Simulation summary

When Al2O3 (R-3c) is measured, a = 4.758, c = 12.991 Å (α). r2SCAN predicts that α-Al2O3 (R-3c) has a length of lattice vector a of 4.754 Å and a unit cell dimension c of 12.980 Å. r2SCAN gives a Zn atom (bonded to 4 O; 3.34 Å from the defect) at an O vacancy (charge +2; the missing O was bonded to 2 In and 2 Zn; nearest metals Zn at 2.1 Å, In at 2.1 Å, In at 2.5 Å, Zn at 2.7 Å and Zn at 3.3 Å) in In-Ga-Zn oxide (amorphous, 1:1:2 metal atomic ratio) (remark: such values missed their lab check; a learned potential made the glass) a QCC C_Q for Zn-67 of -25.9 MHz and an electric field gradient asymmetry parameter of 0.44. B2GP-PLYP-D3(BJ)//ωB97X-D3(BJ) predicts that the gas-phase dissociative electron attachment e⁻ + GaCl3(NCMe) → GaCl2(NCMe)⁻ (as loosely held pieces) + Cl (NCMe: acetonitrile) (remark: not checked against measurements) has a thermochemical reaction threshold ΔE(0 K) of 1.49 eV. transition-state theory on optB88-vdW//r2SCAN+rVV10 gives the reaction Ru(EtCp)(dmpd) → Ru(dmpd)* + EtCp* (Ru(EtCp)(dmpd) = (2,4-dimethylpentadienyl)(ethylcyclopentadienyl)ruthenium) at a full inhibitor layer of pyridine (bound by pyridine → C5H4N* + ½ H2; 4.5 per nm²) on clean TiN(100) (1.78 nm² periodic slab, gas held at 10 Pa) (remark: not checked against measurements; from a constrained structure, not a true saddle; the final products' energy is unknown; with estimated vibrations) a log10 of the net rate per site in s⁻¹ at 150 °C, ignoring competing reactions of -84.6, a log10 of the net rate per site in s⁻¹ at 250 °C, ignoring competing reactions of -68.6 and a log10 of the net rate per site in s⁻¹ at 350 °C, ignoring competing reactions of -57.8. HSE06 predicts that a Si dangling bond (backed by three O) with added SH near the interface of SiO2 on the polar faces of 4H-SiC (4.6 Å deep in amorphous SiO2 measured from interface 1, SiO2 on the (0001) Si face of 4H-SiC) (remark: one site in one model; the site was built around H, so may be tight; a lower structure may be missing; not checked against measurements) has a passivation reaction energy (negative if exothermic) exchanging atoms with orthorhombic S8 and H2 molecules (Fermi level at mid-gap of 4H-SiC) of -1.82 eV and a passivation reaction energy (negative if exothermic) from H2S, releasing 1/2 H2 (Fermi level at mid-gap of 4H-SiC) of -1.39 eV. rev-vdW-DF2 predicts that the reaction Mo((CH3)3CN)2(N(CH3)2)2* → Mo(CH3C(CH2)(CH3)N)((CH3)3CN)(N(CH3)2)2* + H* on Mo(110) precovered with 9.1 H per nm² (1.75 nm² of surface per periodic cell) has a C-H separation at the saddle point for the dissociating bond of 1.56 Å, a TS imaginary mode frequency with a frozen slab (absolute value) of 1078 cm⁻¹, a net adsorbate charge at the transition state from Bader analysis of -1.73 e and a ZPE correction to the forward barrier of -0.16 eV. PBEsol on rescaled r2SCAN geometries gives hexagonal WC (P-6m2) (remark: not checked against measurements) a bulk Sharvin conductance per unit area in the [1-210] direction at 300 K of 0.303 ×10¹⁵ S/m². transition-state theory on rev-vdW-DF2//r2SCAN+rVV10 predicts that MoCl5 adsorbed on a full inhibitor layer of trimethoxy(phenyl)silane (bound by SiPh(OMe)3 → SiC9H13O3* + ½ H2; 1.3 per nm²), less one molecule per cell, on bare tungsten(110) (cell footprint 1.48 nm²) (remark: not checked against measurements; with estimated vibrations) has an activation energy for molecular desorption from the Arrhenius equation at 400 °C of 6.18 eV, a log10 of the first-order rate constant for molecular desorption in s⁻¹ at 250 °C of -40.9, a log10 of the first-order rate constant for molecular desorption in s⁻¹ at 400 °C of -27.6 and a log10 of the first-order rate constant for molecular desorption in s⁻¹ at 550 °C of -19.2. ωB97M-V//ωB97X-D3(BJ) gives gaseous In(AsH3) (name: (arsine)indium) (remark: not checked against measurements) a first vertical ionization energy of 5.29 eV, an adiabatic IP of 5.20 eV, an electron affinity at the fixed neutral geometry of 0.26 eV, an adiabatic electron affinity (AEA) of 0.36 eV and a VDE (anion) of 0.36 eV. CCSD(T)//PBE0-D3(BJ) gives the gas-phase reaction Ti(OMe)4(OH2) → Ti(OMe)4 + H2O (remark: not checked against measurements) a bond dissociation enthalpy at 298 K of 39.2 kJ/mol. CCSD(T)//ωB97X-D3(BJ) gives the gas-phase DEA channel SnH2(thf) + e⁻ → SnH2⁻ + THF (thf: tetrahydrofuran) (remark: not checked against measurements) a thermochemical reaction threshold ΔE(0 K) of -0.43 eV. r2SCAN+rVV10 gives the reaction Al-N + NH3 → Al-NH2 + H-N of one molecule with one Al-N bond in AlN with an amorphous structure (one typical reaction site, bond length 1.9 Å, first shell of the attacked Al: 4 N, of the leaving N: 4 Al at 112°, 116° and 121° to the bond) (remark: a learned potential made the glass; other bonds change too; the attacked bond doesn't fully break) a ΔE_ZPE at the TS (vs. free gas + empty glass) of 0.02 eV and a zero-point energy correction to the reaction energy (relative to the free gas and the empty glass) of 0.16 eV. ωB97M-V/C-PCM//B3LYP-D4 gives the aqueous cleavage of the Si-N bond of Si(NH2)2-NH in the ring Si(NH2)2NH(SiH2NH) (a cluster model of silicon nitride) by F⁻ (3 further explicit waters, etchant at 1 mol/L, associative path) (remark: this method missed its lab check) a ΔG of the reactant complex vs. separated reactants (25 °C) of 36.4 kJ/mol, a ΔG‡(TS1) vs. separated reactants (Si–F formation, 25 °C) of 57.9 kJ/mol, a relative free energy ΔG of the adduct IM1 at 25 °C (separated reactants taken as zero) of 23.8 kJ/mol, a ΔG‡(TS2, H transfer) measured from the separated reactants at 25 °C of 31.7 kJ/mol, a Gibbs energy ΔG of the 2nd intermediate (addition complex) relative to the infinitely separated reactants at 25 °C of 26.5 kJ/mol and a G(product complex) − G(separated reactants) at 25 °C of -56.9 kJ/mol. r2SCAN predicts that an O atom (bonded to 1 In, 1 Ga and 1 Zn; 3.30 Å from the defect) at an O vacancy holding one H (charge +1; as H on metal; the missing O was bonded to 2 In and 1 Ga; nearest metals Ga at 1.8 Å, In at 2.2 Å, In at 3.0 Å, Ga at 3.7 Å and Ga at 3.7 Å) in glassy InGaZnO4 (remark: such values missed their lab check; a learned potential made the glass) has a ¹⁷O C_Q of 4.86 MHz and an electric field gradient asymmetry parameter of 0.62. BEEF-vdW on rev-vdW-DF2 geometries gives an ordered monolayer of the phosphonic acid C8H19O3P (R-PO(OH)2 → RPO3H* + ½ H2, R = octyl) on (110) face of bare tantalum (remark: this kind of calculation missed its lab check) a packing density with the lowest energy per molecule among 3.72, 4.35 and 5.21 of 4.35 molecules/nm². PBEsol predicts that [1-210] symmetric tilt grain boundary with (10-14) boundary plane in hcp Ti (remark: not checked against measurements; the work of separation may be too high; may not be converged; may depend on the cell's size) has a W_sep (work of separation) of 3.94 J/m². optB88-vdW//rev-vdW-DF2 predicts that the NO/Ir(211) adsorption system (remark: the same calculation in rev-vdW-DF2 missed its lab check) has an adsorption energy (negative values indicate binding) of -2.85 eV and a formation energy w.r.t. NH3(g) + H2O(g) + H2(g) of 1.25 eV. r2SCAN+rVV10 predicts that Mg in an interstitial position (Mg(i)) in alpha-As2Te3 (C2/m) has a distance between Mg and its nearest neighbor Te in the +2 charge state of 2.89 Å. transition-state theory on r2SCAN+rVV10 predicts that the reaction Co(CO)3(NO) → Co(CO)2(NO)* + CO* on bare Cu(111) (0.88 nm² cell, gas at 10 Pa) (remark: this method missed its lab check on sticking probabilities) has an Arrhenius Ea of the reaction from the adsorbed state at 250 °C of 0.23 eV, a base-10 logarithm of the Arrhenius A factor for reaction from the adsorbed precursor state in s⁻¹ at 250 °C of 14.0, a decadic logarithm of the rate coefficient in s⁻¹ for reaction out of the adsorbed state at 250 °C of 11.8, a decadic logarithm of the reverse reaction rate constant, k in s⁻¹, at 250 °C of 5.2 and a log10 of the one-way (forward) rate per site in s⁻¹ at 250 °C, with no reverse reaction of 4.2. LDA predicts that m-Hf0.25Zr0.75O2 (P21/c) (zero pressure, one Zr24Hf8O64 SQS) has a direction-averaged clamped-strain static permittivity of 19.0, a smallest principal component of the clamped static dielectric tensor of 15.5, a middle eigenvalue of the static dielectric tensor at fixed strain of 19.7 and a highest principal static relative permittivity at constant strain of 21.7. r2SCAN+rVV10 gives PhSH adsorbed on hydroxylated monoclinic HfO2(-111), with 2.3 terminal OH and 2.3 bridging OH per nm² (molecular adsorbate, areal density 0.76 nm⁻²) a net atoms-in-molecules (Bader) charge on the adsorbate of 0.04 e and a change in vacuum level on adsorption of -0.20 eV. r2SCAN+rVV10//rev-vdW-DF2 gives the reaction Al(CH3)3* → Al(CH3)2* + CH3* on Al/Ni-terminated NiAl(110) precovered with 8.5 CO per nm² (0.94 nm² of surface per periodic cell) (remark: the same calculation in rev-vdW-DF2 missed its lab check on clean surfaces' barriers; the barrier may be far too high, as the top wasn't joined to the reactant; any barrier to entering the layer is left out; no saddle, as the path falls straight to the products) a maximum energy along the proposed reaction path, relative to the gas-phase reactant of -0.13 eV. r2SCAN-D4//ωB97X-D3(BJ) gives the gas-phase ligand exchange ScCp2Cl + BH3 → ScHCp2 + BH2Cl (remark: not checked against measurements) a ΔrH(298 K) of 118.5 kJ/mol. B2GP-PLYP-D3(BJ)//ωB97X-D3(BJ) predicts that the gas-phase dissociative ionization e⁻ + PtMe3 → PtMe2 + CH3⁺ + 2 e⁻ (remark: not checked against measurements) has a thermochemical reaction threshold ΔE(0 K) of 10.97 eV. harmonic transition-state theory on r2SCAN+rVV10//rev-vdW-DF2 gives the reaction cyclo[CH2CH2CHCHCH2CHCHCH]* → cyclo[CH2CHCHCHCH2CHCHCH]* + H* on Si-terminated PtSi(011) (axes b < a < c) (remark: the same calculation in rev-vdW-DF2 missed its lab check on barriers; the surface itself rearranges) a 200 °C forward rate constant, log10(k/s⁻¹) of 5.9, a 300 °C forward rate constant, log10(k/s⁻¹) of 7.4 and a 400 °C forward rate constant, log10(k/s⁻¹) of 8.4. r2SCAN+rVV10 gives In_4/(2×2)-O/Ru(0001) (θ_O = 0.25 ML, O at hcp sites) (minimum-energy surface-parallel geometry) (remark: the slab's magnetism may be an artefact) a r_min(In-In) within the cluster of 2.98 Å, a shortest distance to a surface Ru atom of 2.69 Å, a net Bader charge of the cluster of 1.53 e, a sum of the Hirshfeld spin moments of the cluster atoms of 0.0 μ_B and a cluster–support adhesion energy, E_adh (gas-phase cluster fixed in the adsorbed geometry as reference, positive for binding) of 8.87 eV. r2SCAN-D4/SMD//B3LYP-D4 gives the aqueous cleavage of the Al-O bond of Al(OH)2(H2O)-OSi(OH)3 (a cluster model of a silicate of Al) by acetic acid (3 additional explicit water molecules, 1 M etchant, pathway in which the metal first binds the incoming group) (remark: this method missed its lab check; the metal has fewer neighbors than in many solids, so may react far more easily than its film; the metal may hold too few waters; ωB97M-V's barriers on metals are below measured ones; forms with a further bridge, which can be much lower, were left out) a maximum Gibbs energy rise from the reactants or any on- or off-path minimum to a later transition state at 25 °C of 38.7 kJ/mol and a common logarithm of the transition-state theory (TST) rate per bond per second in 1 molar etchant at 25 °C of 6.0. r2SCAN-D4//ωB97X-D3(BJ) predicts that the gas-phase dissociative ionization e⁻ + InCl(NMe2) → In(NMe2)⁺ + Cl + 2 e⁻ (remark: not checked against measurements) has a thermochemical reaction threshold ΔE(0 K) of 9.41 eV. rev-vdW-DF2 gives the reaction Al(CH3)I2* → AlI2* + CH3* on Al-terminated γ-TiAl(110) (remark: this method missed its lab check) a barrier height from the adsorbed reactant to the transition state of 0.28 eV and a transition-state energy relative to the gas-phase reactant of -1.63 eV. scalar-relativistic r2SCAN gives a free pair of neutral argon and tantalum atoms (lowest-energy spin-unrestricted solution found) a ⟨S²⟩ at 3.5 Å of 3.79. optB88-vdW//rev-vdW-DF2 gives the reaction cyclo[CH(SiCl)CHCHCHCH]* → (Cp)* + SiCl* on Si/Ti-terminated C54-TiSi2(131) (axes a < b < c) (remark: not checked against measurements) a ΔE of reaction with adsorbates at infinite separation of -1.04 eV. ωB97X-D3(BJ) gives gaseous FeH2(CO)⁻ (quartet, anion of: carbonyldihydridoiron) a zero-point vibrational energy (ZPVE) of 0.434 eV, a minimum harmonic frequency ω_min of 180 cm⁻¹ and a largest harmonic wavenumber of 1949 cm⁻¹.